First-principles data

When Pd3S4 in R-3m is calculated with r2SCAN+rVV10, the formation energy is -0.2 eV/atom.
When Sr23Ni24TiO72 in P1 is calculated with r2SCAN+U, the formation energy is -1.9 eV/atom.
When gamma-Mg17Al12 is calculated with DFT-r2SCAN, the formation energy is 0.0 eV/atom. In experiments on it, the formation enthalpy is -110 kJ/mol (α-Mn type).
We ran DFT-r2SCAN on Ag16Cd7CrSi8O32 in C2, No. 5 and found that its formation energy is -1.5 eV/atom.
When Y3Fe4Al2 in P-1, No. 2 is calculated with DFT-r2SCAN, the formation energy is -0.2 eV/atom.
We ran DFT-r2SCAN on AcGe2 in I41/amd, No. 141 and found that its formation energy is -0.7 eV/atom.
When Ga7WSi8O28 in P1, No. 1 is calculated with DFT-r2SCAN, the formation energy is -2.5 eV/atom.
When Sr3Ir in Cmcm, No. 63 is calculated with optB86b-vdW, the formation energy is -0.2 eV/atom.